| Compound | System | Theory | Remark | Result |
|---|---|---|---|---|
| Br loss from adsorbed Mo(NH)Br4 to give Mo(NH)Br3* and Br* on β-Mo2N(001) with Mo/N termination | - | harmonic transition-state theory on rev-vdW-DF2 | this method missed its lab check on barriers | log10 of the forward rate coefficient in s⁻¹ at 200 °C 9.8; log10 of the forward rate coefficient in s⁻¹ at 300 °C 10.3; log10 of the forward rate coefficient in s⁻¹ at 400 °C 10.7 |
| surface step Ru(CH2CHCH2)* + H* → Ru* + CH3CHCH2* on the Ru(0001) surface | - | harmonic transition-state theory on r2SCAN+rVV10//rev-vdW-DF2 | the same calculation in rev-vdW-DF2 missed its lab check on barriers; the saddle is only one stage's, and another may be higher; DFT didn't follow the whole path | log10(k_f/s⁻¹) at 200 °C, per site at unit coverages -0.5; log10(k_f/s⁻¹) at 300 °C, per site at unit coverages 1.7; log10(k_f/s⁻¹) at 400 °C, per site at unit coverages 3.2; log10 of the reverse rate coefficient in s⁻¹ per surface site at 300 °C, for unit coverages of the reacting species 5.5 |
| the reaction Ni(CH2CHCH2)(Cp)* → Ni(CH2CHCH)(Cp)* + H* on Ni/Si-terminated NiSi(111) | - | harmonic transition-state theory on r2SCAN+rVV10//rev-vdW-DF2 | the same calculation in rev-vdW-DF2 missed its lab check on barriers | log10 of the forward rate coefficient in s⁻¹ at 200 °C 1.2; log10 of the forward rate coefficient in s⁻¹ at 300 °C 3.3; log10 of the forward rate coefficient in s⁻¹ at 400 °C 4.8; log10 of the reverse rate coefficient in s⁻¹ per surface site at 300 °C, for unit coverages of the reacting species -13.6; log10 of the reaction probability per incident gas molecule at 300 °C 0.0 |
| the reaction Al(CH3)2* → Al(CH3)* + CH3* on Al/Rh-terminated RhAl(110) | - | harmonic transition-state theory on rev-vdW-DF2 | this method missed its lab check on barriers | log10 of the forward rate coefficient in s⁻¹ at 200 °C 10.3; log10 of the forward rate coefficient in s⁻¹ at 300 °C 10.7; log10 of the forward rate coefficient in s⁻¹ at 400 °C 11.0; log10 of the reverse rate coefficient in s⁻¹ per surface site at 300 °C, for unit coverages of the reacting species 7.9 |
| N2H4(ads) → 2 NH2(ads) on Mo(110) with 8.0 preadsorbed O atoms per nm² | periodic surface cell of 1.12 square nanometres | harmonic transition-state theory on rev-vdW-DF2 | this method missed its lab check on clean surfaces' barriers | log10 of the forward rate coefficient in s⁻¹ at 200 °C 7.6; log10 of the forward rate coefficient in s⁻¹ at 300 °C 8.5; log10 of the forward rate coefficient in s⁻¹ at 400 °C 9.2; log10 of the reverse rate coefficient in s⁻¹ per surface site at 300 °C, for unit coverages of the reacting species -11.1 |
| the reaction CCHCHCHC* → CCHCCHC* + H* on Ni(111) | - | harmonic transition-state theory on RPBE//rev-vdW-DF2 | - | log10 of the forward rate coefficient in s⁻¹ at 200 °C -3.4; log10 of the forward rate coefficient in s⁻¹ at 300 °C -0.6; log10 of the forward rate coefficient in s⁻¹ at 400 °C 1.4; log10 of the reverse rate coefficient in s⁻¹ per surface site at 300 °C, for unit coverages of the reacting species 8.3 |
| reaction Cu(dmap)* + H* → Cu* + Hdmap* on Cu(111) | Hdmap: 1-dimethylamino-2-propanol, dmap: 1-dimethylamino-2-propoxide | harmonic transition-state theory on optB88-vdW//rev-vdW-DF2 | the same calculation in rev-vdW-DF2 missed its lab check on barriers; the saddle is only one stage's, and another may be higher; DFT didn't follow the whole path | log10(k_f/s⁻¹) at 200 °C, per site at unit coverages 5.0; log10(k_f/s⁻¹) at 300 °C, per site at unit coverages 6.5; log10(k_f/s⁻¹) at 400 °C, per site at unit coverages 7.6; log10 of the reverse rate coefficient in s⁻¹ per surface site at 300 °C, for unit coverages of the reacting species 10.9 |
| the reaction Ti(HF)NF3* → TiNF3* + HF* on N/Ti-terminated TiN(100) | - | harmonic transition-state theory on r2SCAN+rVV10//rev-vdW-DF2 | the same calculation in rev-vdW-DF2 missed its lab check on barriers; freeing the products takes more than this barrier; a reactant or product has no intact minimum | log10 of the forward rate coefficient in s⁻¹ at 200 °C 8.0; log10 of the forward rate coefficient in s⁻¹ at 300 °C 8.9; log10 of the forward rate coefficient in s⁻¹ at 400 °C 9.5 |
| PCH3(a) → CH3(a) + P(a) on the Al-terminated (001) face of θ-CuAl2 | - | harmonic transition-state theory on RPBE//rev-vdW-DF2 | - | log10 of the forward rate coefficient in s⁻¹ at 200 °C 0.1; log10 of the forward rate coefficient in s⁻¹ at 300 °C 2.4; log10 of the forward rate coefficient in s⁻¹ at 400 °C 3.9; log10 of the reverse rate coefficient in s⁻¹ per surface site at 300 °C, for unit coverages of the reacting species -2.6 |
| elementary step CCHCH2CCCHCHC* + O* → CCHCHCCCH2CC* + OH* on Ir(211) | - | harmonic transition-state theory on optB88-vdW//rev-vdW-DF2 | the same calculation in rev-vdW-DF2 missed its lab check on barriers | log10(k_f/s⁻¹) at 200 °C, per site at unit coverages -6.7; log10(k_f/s⁻¹) at 300 °C, per site at unit coverages -3.2; log10(k_f/s⁻¹) at 400 °C, per site at unit coverages -0.8; log10 of the reverse rate coefficient in s⁻¹ per surface site at 300 °C, for unit coverages of the reacting species -2.8 |
| C2H5* dissociation to C2H4* and H* on the Al/Ni-terminated NiAl(110) surface at a preadsorbed CN coverage of 4.3 nm⁻² | 0.94 nm² cell | harmonic transition-state theory on RPBE//rev-vdW-DF2 | the search may have missed a lower arrangement of the layer | log10 of the forward rate coefficient in s⁻¹ at 200 °C 4.8; log10 of the forward rate coefficient in s⁻¹ at 300 °C 6.2; log10 of the forward rate coefficient in s⁻¹ at 400 °C 7.1; log10 of the reverse rate coefficient in s⁻¹ per surface site at 300 °C, for unit coverages of the reacting species 8.9 |
| H atom transfer from adsorbed SiHF2 to the Si-terminated NbSi2(10-12) surface, leaving SiF2* | - | harmonic transition-state theory on RPBE//rev-vdW-DF2 | - | log10 of the forward rate coefficient in s⁻¹ at 200 °C 11.2; log10 of the forward rate coefficient in s⁻¹ at 300 °C 11.5; log10 of the forward rate coefficient in s⁻¹ at 400 °C 11.8; log10 of the reverse rate coefficient in s⁻¹ per surface site at 300 °C, for unit coverages of the reacting species 8.6 |
| elementary step *RhCl(CO)2 + *SiH3 → *Rh(CO)2 + *SiH3Cl on the Si-terminated RhSi(011) surface (MnP structure, b < a < c) | - | harmonic transition-state theory on optB88-vdW//rev-vdW-DF2 | the same calculation in rev-vdW-DF2 missed its lab check on barriers; further bonds break past the saddle | log10(k_f/s⁻¹) at 200 °C, per site at unit coverages 3.8; log10(k_f/s⁻¹) at 300 °C, per site at unit coverages 5.5; log10(k_f/s⁻¹) at 400 °C, per site at unit coverages 6.7; log10 of the reverse rate coefficient in s⁻¹ per surface site at 300 °C, for unit coverages of the reacting species 7.9 |
| Ru(CH3CH(CH2)CH3)Cl3* dissociation to RuCl3* and CH3CH(CH2)CH3* on Al-terminated RuAl(100) | - | harmonic transition-state theory on RPBE//rev-vdW-DF2 | - | log10 of the forward rate coefficient in s⁻¹ at 200 °C 0.1; log10 of the forward rate coefficient in s⁻¹ at 300 °C 2.3; log10 of the forward rate coefficient in s⁻¹ at 400 °C 3.9 |
| the reaction TaCp(CO)2* → Ta(CO)2* + (Cp)* on Al-terminated Al3Ta(110) | - | harmonic transition-state theory on rev-vdW-DF2 | this method missed its lab check on barriers; a much lower path may exist; DFT didn't follow the whole path | log10 of the forward rate coefficient in s⁻¹ at 200 °C -5.0; log10 of the forward rate coefficient in s⁻¹ at 300 °C -1.5; log10 of the forward rate coefficient in s⁻¹ at 400 °C 1.0; log10 of the reverse rate coefficient in s⁻¹ per surface site at 300 °C, for unit coverages of the reacting species 6.3 |
| the reaction cyclo[CCH2CH2CHCHCH2CHCH]* → cyclo[CCCH2CH2CHCHCH2CH]* + H* on Rh(211) | - | harmonic transition-state theory on optB88-vdW//rev-vdW-DF2 | the same calculation in rev-vdW-DF2 missed its lab check on barriers | log10 of the forward rate coefficient in s⁻¹ at 200 °C 7.1; log10 of the forward rate coefficient in s⁻¹ at 300 °C 8.2; log10 of the forward rate coefficient in s⁻¹ at 400 °C 9.0; log10 of the reverse rate coefficient in s⁻¹ per surface site at 300 °C, for unit coverages of the reacting species 6.1 |
| reaction CO* → C* + O* on N-terminated ε-TaN(10-11) | - | harmonic transition-state theory on RPBE//rev-vdW-DF2 | - | log10 of the forward rate coefficient in s⁻¹ at 200 °C 5.1; log10 of the forward rate coefficient in s⁻¹ at 300 °C 6.5; log10 of the forward rate coefficient in s⁻¹ at 400 °C 7.5; log10 of the reverse rate coefficient in s⁻¹ per surface site at 300 °C, for unit coverages of the reacting species -6.1; log10 of the reaction probability per incident gas molecule at 300 °C -0.4 |
| dissociation of adsorbed Al(CH3)3Cl into adsorbed Al(CH3)2Cl and CH3 on the Al-terminated Al3Ti(110) surface | - | harmonic transition-state theory on RPBE//rev-vdW-DF2 | - | log10 of the forward rate coefficient in s⁻¹ at 200 °C 6.8; log10 of the forward rate coefficient in s⁻¹ at 300 °C 7.7; log10 of the forward rate coefficient in s⁻¹ at 400 °C 8.3 |
| *Al(CH3)2Cl + *IrCl(CO)3 → *Al(CH3)2Cl2 + *Ir(CO)3 on the mixed Al/Ir-terminated IrAl(110) surface | - | harmonic transition-state theory on r2SCAN+rVV10//rev-vdW-DF2 | the same calculation in rev-vdW-DF2 missed its lab check on barriers; only an estimate, as no saddle converged; further bonds break past the saddle | log10(k_f/s⁻¹) at 200 °C, per site at unit coverages -2.6; log10(k_f/s⁻¹) at 300 °C, per site at unit coverages 0.0; log10(k_f/s⁻¹) at 400 °C, per site at unit coverages 1.8; log10 of the reverse rate coefficient in s⁻¹ per surface site at 300 °C, for unit coverages of the reacting species -0.6 |
| Hf(NH)Br(ads) → Hf(NH)(ads) + Br(ads) on HfN(100) with mixed Hf/N termination | - | harmonic transition-state theory on optB88-vdW//rev-vdW-DF2 | the same calculation in rev-vdW-DF2 missed its lab check on barriers; the program warned about an electronic state | log10 of the forward rate coefficient in s⁻¹ at 200 °C 4.0; log10 of the forward rate coefficient in s⁻¹ at 300 °C 5.5; log10 of the forward rate coefficient in s⁻¹ at 400 °C 6.6; log10 of the reverse rate coefficient in s⁻¹ per surface site at 300 °C, for unit coverages of the reacting species 11.6 |
| dissociation of adsorbed CH2NH into adsorbed CH2 and NH on the Si-terminated CoSi2(111) surface | - | harmonic transition-state theory on RPBE//rev-vdW-DF2 | the barrier may be too low, as DFT didn't follow the whole path | log10 of the forward rate coefficient in s⁻¹ at 200 °C 2.3; log10 of the forward rate coefficient in s⁻¹ at 300 °C 4.3; log10 of the forward rate coefficient in s⁻¹ at 400 °C 5.7; log10 of the reverse rate coefficient in s⁻¹ per surface site at 300 °C, for unit coverages of the reacting species 5.6; log10 of the reaction probability per incident gas molecule at 300 °C -6.6 |
| the reaction CH2NH2* → CHNH2* + H* on Si-terminated TiSi(210) (axes b < c < a) | - | harmonic transition-state theory on RPBE//rev-vdW-DF2 | - | log10 of the forward rate coefficient in s⁻¹ at 200 °C 5.0; log10 of the forward rate coefficient in s⁻¹ at 300 °C 6.5; log10 of the forward rate coefficient in s⁻¹ at 400 °C 7.5; log10 of the reverse rate coefficient in s⁻¹ per surface site at 300 °C, for unit coverages of the reacting species 5.6 |
| reaction cyclo[CH2CH2CHCHCH]* → CpH* + H* on Si-terminated IrSi(011) (axes b < a < c) | - | harmonic transition-state theory on rev-vdW-DF2 | this method missed its lab check on barriers | log10 of the forward rate coefficient in s⁻¹ at 200 °C 2.9; log10 of the forward rate coefficient in s⁻¹ at 300 °C 4.7; log10 of the forward rate coefficient in s⁻¹ at 400 °C 6.0; log10 of the reverse rate coefficient in s⁻¹ per surface site at 300 °C, for unit coverages of the reacting species 4.3 |
| Al/Sc-terminated Al3Sc(111): AlH2(N(CH3)2)* -> AlH(N(CH3)2)* + H* | - | harmonic transition-state theory on RPBE//rev-vdW-DF2 | - | log10 of the forward rate coefficient in s⁻¹ at 200 °C 11.3; log10 of the forward rate coefficient in s⁻¹ at 300 °C 11.7; log10 of the forward rate coefficient in s⁻¹ at 400 °C 12.0; log10 of the reverse rate coefficient in s⁻¹ per surface site at 300 °C, for unit coverages of the reacting species 9.5; log10 of the reaction probability per incident gas molecule at 300 °C 0.0 |